ωB97M-V/SMD//B3LYP-D4 gives the aqueous Si(OSiH₃)₂(OH)-OSiH₃ + NH₂O⁻ reaction (Si–O cleavage, SiO₂ cluster model) (extra explicit waters: 3, etchant: 1 M, mechanism: associative) (remark: this method missed its lab check; B3LYP-D4 and ωB97M-V disagree, so the saddle may be misplaced; a lower path may exist) an electronic part (gas phase) of the Gibbs activation barrier at 25 °C of 57.7 kJ mol⁻¹, a solvation contribution to the Gibbs free energy of activation (implicit solvent, 25 °C) of -16.8 kJ mol⁻¹, a contribution of the zero-point energy change to the free energy of activation at 25 °C of 7.5 kJ mol⁻¹, a thermal enthalpy contribution to ΔG‡ at 25 °C of -7.9 kJ mol⁻¹ and an entropic barrier −TΔS‡ at 25 °C of 22.2 kJ mol⁻¹. ωB97M-V/SMD//B3LYP-D4 predicts that the aqueous Ti(OH)₂F-OTi(OH)₃ + OH⁻ reaction (Ti–O cleavage, TiO₂ cluster model) (with 3 extra water molecules treated explicitly, 1 mol L⁻¹ etchant, via hydrolysis) (remark: this method missed its lab check; the metal has fewer neighbors than in many solids, so may react far more easily than its film; the metal may hold too few waters; ωB97M-V's barriers on metals are below measured ones; forms with a further bridge, which can be much lower, were left out) has an electronic part (gas phase) of the Gibbs activation barrier at 25 °C of 45.9 kJ mol⁻¹, a solvation contribution to the Gibbs free energy of activation (implicit solvent, 25 °C) of -2.0 kJ mol⁻¹, a contribution of the zero-point energy change to the free energy of activation at 25 °C of -5.2 kJ mol⁻¹, a thermal enthalpy contribution to ΔG‡ at 25 °C of -1.7 kJ mol⁻¹ and an entropic barrier −TΔS‡ at 25 °C of 4.0 kJ mol⁻¹. ωB97M-V/SMD//B3LYP-D4 predicts that the Si wet-etch reaction in which two HF molecules cleave the Si-Si bond of the model cluster Si(OH)₃-SiH₃ in water (with 3 extra water molecules treated explicitly, 1 mol L⁻¹ preassembled etchant, via an associative pathway) (remark: this method missed its lab check) has an electronic part (gas phase) of the Gibbs activation barrier at 25 °C of 71.9 kJ mol⁻¹, a solvation contribution to the Gibbs free energy of activation (implicit solvent, 25 °C) of -45.2 kJ mol⁻¹, a contribution of the zero-point energy change to the free energy of activation at 25 °C of 3.4 kJ mol⁻¹, a thermal enthalpy contribution to ΔG‡ at 25 °C of 1.3 kJ mol⁻¹ and an entropic barrier −TΔS‡ at 25 °C of 47.2 kJ mol⁻¹. ωB97M-V/SMD//B3LYP-D4 predicts that the aqueous-phase oxidation of Si(GeH₃)(OH)₂-GeH₃ (a cluster representing SiGe) at the Si-Ge bond by the ClO⁻ ion (3 additional explicit water molecules, 1 M etchant, stepwise oxidation) (remark: this method missed its lab check; ωB97M-V's barriers for Ge and SiGe are far above those from measured etch rates) has an electronic part (gas phase) of the Gibbs activation barrier at 25 °C of -99.7 kJ mol⁻¹, a solvation contribution to the Gibbs free energy of activation (implicit solvent, 25 °C) of 65.5 kJ mol⁻¹, a contribution of the zero-point energy change to the free energy of activation at 25 °C of 12.6 kJ mol⁻¹, a thermal enthalpy contribution to ΔG‡ at 25 °C of -3.0 kJ mol⁻¹ and an entropic barrier −TΔS‡ at 25 °C of 64.7 kJ mol⁻¹. ωB97M-V/SMD//B3LYP-D4 predicts that the aqueous oxidation of the Si-H bond of Si(OSiH3)3-H (a cluster model of silicon's native oxide) by H2O2 with HCl (3 more explicit waters, c(etchant) = 1 mol/L, etchant preassembled, oxidation in multiple steps) (remark: this method missed its lab check) has an electronic part (gas phase) of the Gibbs activation barrier at 25 °C of 73.1 kJ mol⁻¹, a solvation contribution to the Gibbs free energy of activation (implicit solvent, 25 °C) of -7.6 kJ mol⁻¹, a contribution of the zero-point energy change to the free energy of activation at 25 °C of 0.4 kJ mol⁻¹, a thermal enthalpy contribution to ΔG‡ at 25 °C of -3.0 kJ mol⁻¹ and an entropic barrier −TΔS‡ at 25 °C of 63.8 kJ mol⁻¹. ωB97M-V/SMD//B3LYP-D4 predicts that the aqueous cleavage of the Si-N bond of Si(OH)2-NH in the ring Si(OH)2NH(SiH2NH)2 (a cluster model of silicon nitride) by HF with H3O⁺ (with 3 extra water molecules treated explicitly, 1 mol L⁻¹ preassembled etchant, via an associative pathway) (remark: this method missed its lab check; ωB97M-V's Si-N barriers are far below those from measured etch rates) has an electronic part (gas phase) of the Gibbs activation barrier at 25 °C of -127.5 kJ mol⁻¹, a solvation contribution to the Gibbs free energy of activation (implicit solvent, 25 °C) of 79.3 kJ mol⁻¹, a contribution of the zero-point energy change to the free energy of activation at 25 °C of 14.7 kJ mol⁻¹, a thermal enthalpy contribution to ΔG‡ at 25 °C of 0.2 kJ mol⁻¹ and an entropic barrier −TΔS‡ at 25 °C of 54.5 kJ mol⁻¹. ωB97M-V/SMD//B3LYP-D4 gives Ge-Si bond oxidation by H₂O₂(aq) (SiGe under native oxide, cluster model Ge(OSiH₃)₂(SiH₃)-SiH₃) (3 additional explicit water molecules, 1 M etchant, stepwise oxidation) (remark: this method missed its lab check; ωB97M-V's barriers for Ge and SiGe are far above those from measured etch rates) an electronic part (gas phase) of the Gibbs activation barrier at 25 °C of 21.8 kJ mol⁻¹, a solvation contribution to the Gibbs free energy of activation (implicit solvent, 25 °C) of 22.3 kJ mol⁻¹, a contribution of the zero-point energy change to the free energy of activation at 25 °C of 0.2 kJ mol⁻¹, a thermal enthalpy contribution to ΔG‡ at 25 °C of 0.7 kJ mol⁻¹ and an entropic barrier −TΔS‡ at 25 °C of 50.4 kJ mol⁻¹. ωB97M-V/SMD//B3LYP-D4 predicts that the aqueous cleavage of the Ga-O bond of GaF2(H2O)-OGa(OH)2(H2O) (a cluster model of Ga2O3) by HF (3 further explicit waters, etchant at 1 mol/L, a path on which the metal first binds the new group) (remark: this method missed its lab check; the metal has fewer neighbors than in many solids, so may react far more easily than its film; the metal may hold too few waters; ωB97M-V's barriers on metals are below measured ones; forms with a further bridge, which can be much lower, were left out) has an electronic part (gas phase) of the Gibbs activation barrier at 25 °C of 13.7 kJ mol⁻¹, a solvation contribution to the Gibbs free energy of activation (implicit solvent, 25 °C) of 8.0 kJ mol⁻¹, a contribution of the zero-point energy change to the free energy of activation at 25 °C of -2.2 kJ mol⁻¹, a thermal enthalpy contribution to ΔG‡ at 25 °C of -1.5 kJ mol⁻¹ and an entropic barrier −TΔS‡ at 25 °C of 2.6 kJ mol⁻¹. ωB97M-V/SMD//B3LYP-D4 predicts that Si–Si bond cleavage in the silicon cluster model SiH₂(SiH₃)-SiH₃ by aqueous HO₂⁻ with the O–O bond left intact (extra explicit waters: 3, etchant: 1 M, mechanism: associative) (remark: this method missed its lab check; rough, as its top isn't a saddle) has an electronic part (gas phase) of the Gibbs activation barrier at 25 °C of -48.7 kJ mol⁻¹, a solvation contribution to the Gibbs free energy of activation (implicit solvent, 25 °C) of 60.3 kJ mol⁻¹, a contribution of the zero-point energy change to the free energy of activation at 25 °C of 2.6 kJ mol⁻¹, a thermal enthalpy contribution to ΔG‡ at 25 °C of 1.7 kJ mol⁻¹ and an entropic barrier −TΔS‡ at 25 °C of 46.3 kJ mol⁻¹. ωB97M-V/SMD//B3LYP-D4 gives the cleavage of the Si-N bond in Si(NH₂)₃-NH₂ (Si3N4 cluster model) by aqueous F⁻ in the presence of NH₄⁺ (with 3 extra water molecules treated explicitly, 1 mol L⁻¹ preassembled etchant, via an associative pathway) (remark: this method missed its lab check; ωB97M-V's Si-N barriers are far below those from measured etch rates) an electronic part (gas phase) of the Gibbs activation barrier at 25 °C of -31.4 kJ mol⁻¹, a solvation contribution to the Gibbs free energy of activation (implicit solvent, 25 °C) of 16.2 kJ mol⁻¹, a contribution of the zero-point energy change to the free energy of activation at 25 °C of 7.0 kJ mol⁻¹, a thermal enthalpy contribution to ΔG‡ at 25 °C of 2.2 kJ mol⁻¹ and an entropic barrier −TΔS‡ at 25 °C of 44.3 kJ mol⁻¹. ωB97M-V/SMD//B3LYP-D4 predicts that In–N bond cleavage in In(OH)₂(H₂O)-NHIn(OH)₂(H₂O) (a cluster model of InN) by F⁻ in aqueous solution (pathway with the entering group first bound to the metal, at 1 M etchant with 3 more explicit waters) (remark: this method missed its lab check; the metal has fewer neighbors than in many solids, so may react far more easily than its film; the metal may hold too few waters; ωB97M-V's barriers on metals are below measured ones; forms with a further bridge, which can be much lower, were left out) has an electronic part (gas phase) of the Gibbs activation barrier at 25 °C of 71.1 kJ mol⁻¹, a solvation contribution to the Gibbs free energy of activation (implicit solvent, 25 °C) of 1.1 kJ mol⁻¹, a contribution of the zero-point energy change to the free energy of activation at 25 °C of -1.7 kJ mol⁻¹, a thermal enthalpy contribution to ΔG‡ at 25 °C of -1.3 kJ mol⁻¹ and an entropic barrier −TΔS‡ at 25 °C of 2.0 kJ mol⁻¹. ωB97M-V/SMD//B3LYP-D4 predicts that aqueous Zr–N bond cleavage by H₂O₂ (O–O bond intact) in the Zr(OH)₃-NHZr(OH)₃ cluster model of an oxidized zirconium nitride surface (pathway with the entering group first bound to the metal, at 1 M etchant with 3 more explicit waters) (remark: this method missed its lab check; the metal has fewer neighbors than in many solids, so may react far more easily than its film; the metal may hold too few waters; ωB97M-V's barriers on metals are below measured ones; forms with a further bridge, which can be much lower, were left out) has an electronic part (gas phase) of the Gibbs activation barrier at 25 °C of 1.2 kJ mol⁻¹, a solvation contribution to the Gibbs free energy of activation (implicit solvent, 25 °C) of 48.6 kJ mol⁻¹, a contribution of the zero-point energy change to the free energy of activation at 25 °C of -1.6 kJ mol⁻¹, a thermal enthalpy contribution to ΔG‡ at 25 °C of -8.5 kJ mol⁻¹ and an entropic barrier −TΔS‡ at 25 °C of 17.0 kJ mol⁻¹. ωB97M-V/SMD//B3LYP-D4 predicts that the Si-Sn bond-breaking step in wet etching of SiGeSn (modeled by the SiH₃-SnH₃ cluster) by liquid water (+3 explicit H2O, pure H2O, direct, no adduct) (remark: this method missed its lab check) has an electronic part (gas phase) of the Gibbs activation barrier at 25 °C of 207.5 kJ mol⁻¹, a solvation contribution to the Gibbs free energy of activation (implicit solvent, 25 °C) of -156.9 kJ mol⁻¹, a contribution of the zero-point energy change to the free energy of activation at 25 °C of -6.7 kJ mol⁻¹, a thermal enthalpy contribution to ΔG‡ at 25 °C of 1.9 kJ mol⁻¹ and an entropic barrier −TΔS‡ at 25 °C of 30.6 kJ mol⁻¹. ωB97M-V/SMD//B3LYP-D4 predicts that the aqueous silicon nitride etch step in which water breaks the Si-N bond of the model cluster SiF₃-NHSiH₃ with the help of F⁻ (extra explicit waters: 3, etchant: 1 M, mechanism: associative) (remark: this method missed its lab check; another path, with a much lower barrier, may be taken instead; ωB97M-V's Si-N barriers are far below those from measured etch rates) has an electronic part (gas phase) of the Gibbs activation barrier at 25 °C of 69.5 kJ mol⁻¹, a solvation contribution to the Gibbs free energy of activation (implicit solvent, 25 °C) of 6.0 kJ mol⁻¹, a contribution of the zero-point energy change to the free energy of activation at 25 °C of -2.9 kJ mol⁻¹, a thermal enthalpy contribution to ΔG‡ at 25 °C of -1.6 kJ mol⁻¹ and an entropic barrier −TΔS‡ at 25 °C of 1.5 kJ mol⁻¹. ωB97M-V/SMD//B3LYP-D4 predicts that B–N bond cleavage in B(OH)₂-NHSiH₃ (a cluster model of SiBN) by HF together with H₃O⁺ in aqueous solution (with 3 extra water molecules treated explicitly, 1 mol L⁻¹ preassembled etchant, via an associative pathway) (remark: this method missed its lab check) has an electronic part (gas phase) of the Gibbs activation barrier at 25 °C of -72.0 kJ mol⁻¹, a solvation contribution to the Gibbs free energy of activation (implicit solvent, 25 °C) of 36.7 kJ mol⁻¹, a contribution of the zero-point energy change to the free energy of activation at 25 °C of 14.4 kJ mol⁻¹, a thermal enthalpy contribution to ΔG‡ at 25 °C of -0.5 kJ mol⁻¹ and an entropic barrier −TΔS‡ at 25 °C of 55.2 kJ mol⁻¹. ωB97M-V/SMD//B3LYP-D4 gives Si–O bond cleavage in Si(OSiH₃)₂(OCH₃)-OSiH₃ (a cluster model of SiO₂) by HF in aqueous solution (extra explicit waters: 3, etchant: 1 M, mechanism: associative) (remark: this method missed its lab check) an electronic part (gas phase) of the Gibbs activation barrier at 25 °C of 6.3 kJ mol⁻¹, a solvation contribution to the Gibbs free energy of activation (implicit solvent, 25 °C) of -5.9 kJ mol⁻¹, a contribution of the zero-point energy change to the free energy of activation at 25 °C of 6.8 kJ mol⁻¹, a thermal enthalpy contribution to ΔG‡ at 25 °C of -3.4 kJ mol⁻¹ and an entropic barrier −TΔS‡ at 25 °C of 61.6 kJ mol⁻¹. ωB97M-V/SMD//B3LYP-D4 gives the aqueous cleavage of the Si-H bond of Si(SiH3)3-H (a cluster model of silicon) by water (helped by ethylenediamine) (extra explicit waters: 3, etchant: 1 M, mechanism: associative) (remark: this method missed its lab check) an electronic part (gas phase) of the Gibbs activation barrier at 25 °C of 31.5 kJ mol⁻¹, a solvation contribution to the Gibbs free energy of activation (implicit solvent, 25 °C) of 11.0 kJ mol⁻¹, a contribution of the zero-point energy change to the free energy of activation at 25 °C of -6.3 kJ mol⁻¹, a thermal enthalpy contribution to ΔG‡ at 25 °C of 0.7 kJ mol⁻¹ and an entropic barrier −TΔS‡ at 25 °C of 53.6 kJ mol⁻¹. ωB97M-V/SMD//B3LYP-D4 gives the aqueous oxidation of the Si-Si bond of Si(OSiH3)2(SiH3)-SiH3 (a cluster model of silicon under its native oxide) by HO2⁻ (3 additional explicit water molecules, 1 M etchant, stepwise oxidation) (remark: this method missed its lab check; rough, as its top isn't a saddle) an electronic part (gas phase) of the Gibbs activation barrier at 25 °C of -92.9 kJ mol⁻¹, a solvation contribution to the Gibbs free energy of activation (implicit solvent, 25 °C) of 50.7 kJ mol⁻¹, a contribution of the zero-point energy change to the free energy of activation at 25 °C of 9.2 kJ mol⁻¹, a thermal enthalpy contribution to ΔG‡ at 25 °C of -1.4 kJ mol⁻¹ and an entropic barrier −TΔS‡ at 25 °C of 58.0 kJ mol⁻¹. ωB97M-V/SMD//B3LYP-D4 predicts that the aqueous cleavage of the Si-N bond of Si(NH2)2F-NHSiH3 (a cluster model of silicon nitride) by water (helped by H2SO4) (3 further explicit waters, etchant at 1 mol/L, its parts already together, associative path) (remark: this method missed its lab check; probably overstates the barrier, as another protonated group would leave first; ωB97M-V's Si-N barriers are far below those from measured etch rates) has an electronic part (gas phase) of the Gibbs activation barrier at 25 °C of 222.9 kJ mol⁻¹, a solvation contribution to the Gibbs free energy of activation (implicit solvent, 25 °C) of -139.5 kJ mol⁻¹, a contribution of the zero-point energy change to the free energy of activation at 25 °C of -5.3 kJ mol⁻¹, a thermal enthalpy contribution to ΔG‡ at 25 °C of -0.5 kJ mol⁻¹ and an entropic barrier −TΔS‡ at 25 °C of -1.2 kJ mol⁻¹. ωB97M-V/SMD//B3LYP-D4 predicts that H₂O₂-mediated Ge–O bond scission in the GeO₂ model cluster Ge(OH)₂F-OGe(OH)₃ in water without cleavage of the etchant's O–O bond (extra explicit waters: 3, etchant: 1 M, mechanism: associative) (remark: this method missed its lab check) has an electronic part (gas phase) of the Gibbs activation barrier at 25 °C of -77.6 kJ mol⁻¹, a solvation contribution to the Gibbs free energy of activation (implicit solvent, 25 °C) of 40.7 kJ mol⁻¹, a contribution of the zero-point energy change to the free energy of activation at 25 °C of 11.1 kJ mol⁻¹, a thermal enthalpy contribution to ΔG‡ at 25 °C of -5.5 kJ mol⁻¹ and an entropic barrier −TΔS‡ at 25 °C of 68.4 kJ mol⁻¹. ωB97M-V/SMD//B3LYP-D4 gives the oxidative reaction of H₂O₂ with the Si–H bond of the silicon model cluster Si(SiH₃)₂F–H in aqueous medium (3 additional explicit water molecules, 1 M etchant, stepwise oxidation) (remark: this method missed its lab check) an electronic part (gas phase) of the Gibbs activation barrier at 25 °C of 30.2 kJ mol⁻¹, a solvation contribution to the Gibbs free energy of activation (implicit solvent, 25 °C) of 27.7 kJ mol⁻¹, a contribution of the zero-point energy change to the free energy of activation at 25 °C of -2.2 kJ mol⁻¹, a thermal enthalpy contribution to ΔG‡ at 25 °C of 1.4 kJ mol⁻¹ and an entropic barrier −TΔS‡ at 25 °C of 48.1 kJ mol⁻¹. ωB97M-V/SMD//B3LYP-D4 gives hydrolytic Hf–N bond cleavage with H₃O⁺ in acidic aqueous solution (oxidised hafnium nitride surface modelled as a Hf(OH)₃-NHHf(OH)₃ cluster) (with 3 extra water molecules treated explicitly, 1 mol L⁻¹ etchant, via hydrolysis) (remark: this method missed its lab check; rough, as its top isn't a saddle; the metal has fewer neighbors than in many solids, so may react far more easily than its film; the metal may hold too few waters; ωB97M-V's barriers on metals are below measured ones; forms with a further bridge, which can be much lower, were left out) an electronic part (gas phase) of the Gibbs activation barrier at 25 °C of 55.4 kJ mol⁻¹, a solvation contribution to the Gibbs free energy of activation (implicit solvent, 25 °C) of 19.1 kJ mol⁻¹, a contribution of the zero-point energy change to the free energy of activation at 25 °C of -10.9 kJ mol⁻¹, a thermal enthalpy contribution to ΔG‡ at 25 °C of 0.8 kJ mol⁻¹ and an entropic barrier −TΔS‡ at 25 °C of -3.6 kJ mol⁻¹. ωB97M-V/SMD//B3LYP-D4 gives the aqueous cleavage of the Si-O bond of Si(OH)2-O in the ring Si(OH)2O(SiH2O) (a cluster model of strained SiO2) by acid hydrolysis with H3O⁺ (3 further explicit waters, etchant at 1 mol/L, associative path) (remark: this method missed its lab check; probably too high, as the hydronium must stay beside the bond) an electronic part (gas phase) of the Gibbs activation barrier at 25 °C of -38.8 kJ mol⁻¹, a solvation contribution to the Gibbs free energy of activation (implicit solvent, 25 °C) of 20.0 kJ mol⁻¹, a contribution of the zero-point energy change to the free energy of activation at 25 °C of 8.1 kJ mol⁻¹, a thermal enthalpy contribution to ΔG‡ at 25 °C of -6.8 kJ mol⁻¹ and an entropic barrier −TΔS‡ at 25 °C of 67.2 kJ mol⁻¹. ωB97M-V/SMD//B3LYP-D4 predicts that the aqueous cleavage of the Si-C bond of Si(OH)3-CH(SiH3)2 (a cluster model of SiC or SiCO) by F⁻ (3 further explicit waters, etchant at 1 mol/L, associative path) (remark: this method missed its lab check) has an electronic part (gas phase) of the Gibbs activation barrier at 25 °C of -63.8 kJ mol⁻¹, a solvation contribution to the Gibbs free energy of activation (implicit solvent, 25 °C) of 101.7 kJ mol⁻¹, a contribution of the zero-point energy change to the free energy of activation at 25 °C of 10.5 kJ mol⁻¹, a thermal enthalpy contribution to ΔG‡ at 25 °C of -4.0 kJ mol⁻¹ and an entropic barrier −TΔS‡ at 25 °C of 62.6 kJ mol⁻¹.